Simulation summary

## In$_2$AlP$_2$As (P3m1, trigonal)
PBEsol results
elastic tensor component C$_{13}$: 38.02 GPa
elastic tensor component C$_{33}$: 129.3 GPa
elastic tensor component C$_{44}$: 29.91 GPa
VRH Poisson's ratio: 0.286
estimated Vickers hardness (empirical correlation): 5.167 GPa
aggregate compressional wave velocity V$_P$: 5.067 km/s

## ordered MgS$_{0.2}$Te$_{0.8}$ (I$\bar{4}$m2, tetragonal)
PBEsol results
elastic tensor component C$_{13}$: 34.70 GPa
elastic tensor component C$_{33}$: 43.19 GPa
elastic tensor component C$_{44}$: 16.99 GPa
VRH Poisson's ratio: 0.360
aggregate compressional wave velocity V$_P$: 3.936 km/s
isotropic aggregate V$_S$: 1.840 km/s

## strontium hexafluorogermanate (R$\bar{3}$m, rhombohedral)
PBEsol+U results
elastic tensor component C$_{13}$: 38.20 GPa
elastic tensor component C$_{33}$: 137.4 GPa
elastic tensor component C$_{44}$: 25.50 GPa
VRH Poisson's ratio: 0.355
aggregate compressional wave velocity V$_P$: 4.407 km/s
isotropic aggregate V$_S$: 2.091 km/s

## TaAgCu$_2$ (P4/mmm, tetragonal)
PBEsol results
elastic tensor component C$_{13}$: 147.1 GPa
elastic tensor component C$_{33}$: 181.1 GPa
elastic tensor component C$_{44}$: 88.09 GPa
unscreened plasma energy averaged over polarisation directions: 5.869 eV
intraband plasma energy for polarisation parallel to the basal plane: 6.413 eV
Drude plasma energy ħω_p along the c axis: 4.592 eV

## HfPt$_2$S$_6$ (R$\bar{3}$, rhombohedral)
rev-vdW-DF2 results
elastic tensor component C$_{13}$: 21.00 GPa
elastic tensor component C$_{33}$: 32.24 GPa
elastic tensor component C$_{44}$: 13.21 GPa
VRH Poisson's ratio: 0.273

## ScPtPd$_2$ (P4/mmm, tetragonal)
HISS results
elastic tensor component C$_{13}$: 131.4 GPa
elastic tensor component C$_{33}$: 235.0 GPa
elastic tensor component C$_{44}$: 99.43 GPa
VRH Poisson's ratio: 0.316
aggregate compressional wave velocity V$_P$: 4.745 km/s
isotropic aggregate V$_S$: 2.460 km/s

## CaLa$_2$ZrO$_6$ (R$\bar{3}$, rhombohedral)
r2SCAN results
elastic tensor component C$_{13}$: 42.22 GPa
elastic tensor component C$_{33}$: 148.5 GPa
elastic tensor component C$_{44}$: 50.04 GPa
VRH Poisson's ratio: 0.265
aggregate compressional wave velocity V$_P$: 5.651 km/s
isotropic aggregate V$_S$: 3.194 km/s

## Ba2VO4 (I4/mmm)
PBEsol results
elastic tensor component C$_{13}$: 73.37 GPa
elastic tensor component C$_{33}$: 170.2 GPa
elastic tensor component C$_{44}$: 40.92 GPa
highest spin moment of any atom: 0.619 Bohr magnetons
VRH Poisson's ratio: 0.293
aggregate compressional wave velocity V$_P$: 5.454 km/s

## CsLiHgSe$_2$ (I$\bar{4}$m2, tetragonal)
PBEsol results
elastic tensor component C$_{13}$: 15.12 GPa
elastic tensor component C$_{33}$: 35.09 GPa
elastic tensor component C$_{44}$: 13.10 GPa
VRH Poisson's ratio: 0.254
aggregate compressional wave velocity V$_P$: 2.707 km/s
isotropic aggregate V$_S$: 1.555 km/s

## BaAu$_2$O$_2$ (I4$_1$/amd, tetragonal)
PBEsol results
elastic tensor component C$_{13}$: 69.92 GPa
elastic tensor component C$_{33}$: 172.2 GPa
elastic tensor component C$_{44}$: 1.72 GPa
VRH Poisson's ratio: 0.435

## Rb2PbSe2O8 (R-3m)
PBEsol results
elastic tensor component C$_{13}$: 22.86 GPa
elastic tensor component C$_{33}$: 66.73 GPa
elastic tensor component C$_{44}$: 18.05 GPa
VRH Poisson's ratio: 0.305
aggregate compressional wave velocity V$_P$: 3.431 km/s
isotropic aggregate V$_S$: 1.818 km/s

## CuSc2AsS2 (I-4m2)
N12 results
elastic tensor component C$_{13}$: 60.31 GPa
elastic tensor component C$_{33}$: 77.52 GPa
elastic tensor component C$_{44}$: 11.42 GPa
VRH Poisson's ratio: 0.421
aggregate compressional wave velocity V$_P$: 4.784 km/s
isotropic aggregate V$_S$: 1.764 km/s

## ZrAgAl (I4mm, tetragonal)
PBEsol results
elastic tensor component C$_{13}$: 93.02 GPa
elastic tensor component C$_{33}$: 163.4 GPa
elastic tensor component C$_{44}$: 81.75 GPa
unscreened plasma energy averaged over polarisation directions: 4.135 eV
intraband plasma energy for polarisation parallel to the basal plane: 4.317 eV
Drude plasma energy ħω_p along the c axis: 3.743 eV

## Ti$_2$FeCoAl$_8$ (I4/mmm, tetragonal)
PBEsol results
elastic tensor component C$_{13}$: 99.77 GPa
elastic tensor component C$_{33}$: 146.5 GPa
elastic tensor component C$_{44}$: 125.4 GPa
highest spin moment of any atom: 0.735 Bohr magnetons
VRH Poisson's ratio: 0.290
aggregate compressional wave velocity V$_P$: 6.976 km/s

## CsTl$_2$NbSe$_4$ (I$\bar{4}$2m, tetragonal)
PBEsol results
elastic tensor component C$_{13}$: 6.27 GPa
elastic tensor component C$_{33}$: 29.93 GPa
elastic tensor component C$_{44}$: 2.60 GPa
VRH Poisson's ratio: 0.359
aggregate compressional wave velocity V$_P$: 2.119 km/s
isotropic aggregate V$_S$: 0.994 km/s

## SnGe$_2$Si$_3$N$_8$ (R$\bar{3}$m, rhombohedral)
PBEsol results
elastic tensor component C$_{13}$: 90.90 GPa
elastic tensor component C$_{33}$: 551.6 GPa
elastic tensor component C$_{44}$: 167.4 GPa
VRH Poisson's ratio: 0.203
estimated Vickers hardness (empirical correlation): 27.62 GPa
aggregate compressional wave velocity V$_P$: 9.297 km/s

## Fe$_7$Al$_2$ (P$\bar{3}$m1, trigonal)
PBEsol results
elastic tensor component C$_{13}$: 69.34 GPa
elastic tensor component C$_{33}$: 382.7 GPa
elastic tensor component C$_{44}$: 64.51 GPa
highest spin moment of any atom: 2.314 Bohr magnetons
VRH Poisson's ratio: 0.299
aggregate compressional wave velocity V$_P$: 6.148 km/s

## RbScSe$_2$ (R$\bar{3}$m, rhombohedral)
PBEsol results
elastic tensor component C$_{13}$: 25.41 GPa
elastic tensor component C$_{33}$: 83.26 GPa
elastic tensor component C$_{44}$: 28.06 GPa
VRH Poisson's ratio: 0.246
aggregate compressional wave velocity V$_P$: 4.184 km/s
isotropic aggregate V$_S$: 2.430 km/s

## Hf$_2$WIn (P4/mmm, tetragonal)
AM05 results
elastic tensor component C$_{13}$: 111.0 GPa
elastic tensor component C$_{33}$: 163.8 GPa
elastic tensor component C$_{44}$: 87.22 GPa
VRH Poisson's ratio: 0.295
aggregate compressional wave velocity V$_P$: 4.075 km/s
isotropic aggregate V$_S$: 2.197 km/s

## InB3N4 (P-4m2)
HSE06 results
elastic tensor component C$_{13}$: 168.7 GPa
elastic tensor component C$_{33}$: 639.5 GPa
elastic tensor component C$_{44}$: 171.1 GPa
VRH Poisson's ratio: 0.231
aggregate compressional wave velocity V$_P$: 10.21 km/s
isotropic aggregate V$_S$: 6.042 km/s

## AuLiCu$_2$ (P4/mmm, tetragonal)
HSE06 results
elastic tensor component C$_{13}$: 84.54 GPa
elastic tensor component C$_{33}$: 137.8 GPa
elastic tensor component C$_{44}$: 51.43 GPa
VRH Poisson's ratio: 0.330
aggregate compressional wave velocity V$_P$: 3.740 km/s
isotropic aggregate V$_S$: 1.883 km/s

## CdZn4Te5 (P3m1)
PBEsol results
elastic tensor component C$_{13}$: 27.64 GPa
elastic tensor component C$_{33}$: 94.96 GPa
elastic tensor component C$_{44}$: 17.06 GPa
VRH Poisson's ratio: 0.309
aggregate compressional wave velocity V$_P$: 3.612 km/s
isotropic aggregate V$_S$: 1.899 km/s

## CaIrMnSi$_2$ (I$\bar{4}$m2, tetragonal)
PBEsol results
elastic tensor component C$_{13}$: 91.96 GPa
elastic tensor component C$_{33}$: 210.4 GPa
elastic tensor component C$_{44}$: 81.17 GPa
highest spin moment of any atom: 2.382 Bohr magnetons
VRH Poisson's ratio: 0.263
aggregate compressional wave velocity V$_P$: 5.736 km/s

## ordered Ta$_{0.5}$Nb$_{0.5}$Mn (P4/mmm, tetragonal)
PBEsol results
elastic tensor component C$_{13}$: 133.7 GPa
elastic tensor component C$_{33}$: 480.1 GPa
elastic tensor component C$_{44}$: 77.55 GPa
VRH Poisson's ratio: 0.312
aggregate compressional wave velocity V$_P$: 5.846 km/s
isotropic aggregate V$_S$: 3.058 km/s

## SrAgCu$_2$ (R$\bar{3}$m, rhombohedral)
PBEsol results
elastic tensor component C$_{13}$: 20.42 GPa
elastic tensor component C$_{33}$: 73.77 GPa
elastic tensor component C$_{44}$: 13.57 GPa
unscreened plasma energy averaged over polarisation directions: 5.516 eV
intraband plasma energy for polarisation parallel to the basal plane: 6.166 eV
Drude plasma energy ħω_p along the c axis: 3.904 eV

## ScTiS (P4/nmm, tetragonal)
PBEsol results
elastic tensor component C$_{13}$: 48.09 GPa
elastic tensor component C$_{33}$: 201.4 GPa
elastic tensor component C$_{44}$: 59.64 GPa
highest spin moment of any atom: 0.171 Bohr magnetons
unscreened plasma energy averaged over polarisation directions: 3.160 eV
intraband plasma energy for polarisation parallel to the basal plane: 3.260 eV

## Cd2SnSiP4 (I-4)
PBEsol results
elastic tensor component C$_{13}$: 58.95 GPa
elastic tensor component C$_{33}$: 97.35 GPa
elastic tensor component C$_{44}$: 46.23 GPa
VRH Poisson's ratio: 0.297
aggregate compressional wave velocity V$_P$: 5.139 km/s
isotropic aggregate V$_S$: 2.763 km/s

## ordered Cd$_{0.2}$Zn$_{0.8}$S (R3m, rhombohedral)
PBEsol results
elastic tensor component C$_{13}$: 46.69 GPa
elastic tensor component C$_{33}$: 137.3 GPa
elastic tensor component C$_{44}$: 25.12 GPa
VRH Poisson's ratio: 0.324
aggregate compressional wave velocity V$_P$: 5.084 km/s
isotropic aggregate V$_S$: 2.597 km/s

## Ti2NbMg (P4/mmm)
PBEsol results
elastic tensor component C$_{13}$: 64.48 GPa
elastic tensor component C$_{33}$: 84.02 GPa
elastic tensor component C$_{44}$: 45.70 GPa
unscreened plasma energy averaged over polarisation directions: 4.117 eV
intraband plasma energy for polarisation parallel to the basal plane: 4.231 eV
Drude plasma energy ħω_p along the c axis: 3.881 eV

## Hf2AuCu (P4/mmm)
PBEsol results
elastic tensor component C$_{13}$: 145.2 GPa
elastic tensor component C$_{33}$: 170.3 GPa
elastic tensor component C$_{44}$: 41.35 GPa
unscreened plasma energy averaged over polarisation directions: 4.191 eV
intraband plasma energy for polarisation parallel to the basal plane: 4.147 eV
Drude plasma energy ħω_p along the c axis: 4.278 eV

## In4Al2As3P3 (P3m1)
PBEsol results
elastic tensor component C$_{13}$: 35.37 GPa
elastic tensor component C$_{33}$: 133.9 GPa
elastic tensor component C$_{44}$: 26.16 GPa
VRH Poisson's ratio: 0.291
estimated Vickers hardness (empirical correlation): 4.867 GPa
aggregate compressional wave velocity V$_P$: 4.869 km/s

## Ta$_2$MoNi (P4/mmm, tetragonal)
HSE06 results
elastic tensor component C$_{13}$: 137.1 GPa
elastic tensor component C$_{33}$: 383.1 GPa
elastic tensor component C$_{44}$: 50.33 GPa
VRH Poisson's ratio: 0.362
aggregate compressional wave velocity V$_P$: 4.820 km/s
isotropic aggregate V$_S$: 2.243 km/s